Simulation summary

Bi7AsS12 [Pm] | LDA (remark: doubtful: it includes the strain energy of another functional's geometry) | As2S3–Bi2S3 mixing energy (Pnma endmembers as reference) 12.27 meV per atom